crystal, case, method, remark, "core-level C 1s binding-energy shift (relative to C bonded to H and 2 C in gaseous pyridine, 1.39 and 1.39 Å from its heavy neighbours) [eV]"
pristine Si0.5Ge0.5(100) with buckled dimers in a p(2×2) arrangement, "C atom (bonded to H and 2 C; one of 3 alike) of intact adsorbed pyridine, surface coverage 0.82 nm⁻²", HSE06 ΔSCF on r2SCAN+rVV10 geometries, "not checked against measurements; one random arrangement of the alloy; less sure, as electrons probably drifted into a level that the hole pulls down", -0.16